Q: What does r2SCAN give for K2Hf(BO3)2 [P-3m1]?
A: The theoretical least direct gap is 4.72 eV.

Task: estimate the r2SCAN+rVV10 with independent particles and HSE06's gap result for LiSrP [P4/nmm].
Answer: electronic permittivity by independent particles 7.20, spread of the onset of absorption between polarisations 0.53 eV and absorption coefficient at 589 nm 4.71 per μm

Q: What does r2SCAN+rVV10 give for Pa5Sb4 [P63/mcm]?
A: The density is 11.88 g/cm³, the energy above competing phases is -38 meV/atom, the cohesive energy is 5.64 eV/atom and the states at Fermi level is 1.09 per eV per atom.

Task: estimate the PBEsol result for Cs3PtAu2 [P63/mmc] (wavelength: 1064, thickness: 10).
Answer: least plasma energy over polarisations 1.05 eV, width of the clear window above the lowest plasmon 0.00 eV, reflectance at 1064 nm 38 %, plasmonic quality −ε1/ε2 at 1064 nm 0.23, lightness L* 61 and redness a* 7

Task: estimate the r2SCAN result for D023-ZrGa3.
Answer: phonon-limited resistivity at 300 K 12.7 μΩ cm

Q: What does HSE06 give for Sr2VO4(OH) [P21/c]?
A: The theoretical least direct gap is 5.50 eV.

Task: estimate the r2SCAN+rVV10 result for Zn2GeSiAs4 [C2].
Answer: energy of formation -0.24 eV/atom

Task: estimate the r2SCAN result for ScNiAsH [P4/nmm].
Answer: density 6.13 g/cm³, energy above competing phases 29 meV/atom, cohesive energy 4.27 eV/atom and states at Fermi level 0.48 per eV per atom

Task: estimate the r2SCAN+rVV10 result for PbGaI5 [P4/n].
Answer: hole mass in the heaviest direction 3.78 mₑ, holes' distance to the next band at their edge 0.00 eV, electrons' least distance to the next band, among the states near their edge 0.00 eV, holes' least distance to the next band, among the states near their edge 0.00 eV and limited density-of-states mass of the electrons 2.43 mₑ

Q: What does G0W0 from r2SCAN give for TlBa2NbO6 [Fm-3m]?
A: The theoretical excess of the least direct gap over the band gap by G0W0, before the exciton is 0.15 eV.

Task: estimate the the Bethe-Salpeter equation (on r2SCAN's bands) result for K5V3F20 [P-1].
Answer: binding energy of the lowest singlet exciton by the Bethe-Salpeter equation 2.822 eV, separation of the lowest singlet from the first that isn't dark 912 meV and height of the lowest singlet exciton above the lowest triplet 161.5 meV

Task: estimate the r2SCAN result for KLuZrSe4 [P2/m].
Answer: theoretical band gap 1.28 eV

Q: What does the Bethe-Salpeter equation (on r2SCAN's bands) give for Cs3YSb2O6 [P-3m1]?
A: The total oscillator strength of the first bright exciton is 1.84 per nm³, the height of the lowest singlet exciton above the lowest triplet is 640.9 meV, the best-polarised oscillator strength of the first bright exciton is 2.8 per nm³, the binding energy of the lowest singlet exciton by the Bethe-Salpeter equation is 0.685 eV, the height of the first bright exciton above the lowest singlet is 0.000 meV and the separation of the lowest singlet from the first that isn't dark is 0.000 meV.

Q: What does PBEsol give for KSrAu2Sb2 [P-3m1]?
A: The phonon-limited resistivity at 300 K is 20.4 μΩ cm.

Q: What does r2SCAN give for Ba9H4F14 [I4mm]?
A: The density is 4.62 g/cm³, the energy above competing phases is 9 meV/atom and the cohesive energy is 4.87 eV/atom.

Q: What does r2SCAN+U give for K2BeFeF6 [I4/mmm]?
A: The energy of formation is -2.98 eV/atom.